First-principles data

AlFe in Pm-3m, (110) surface, 8.0 Å film by DFT-LDA -> magnetic moment per atom 0.63 μB/atom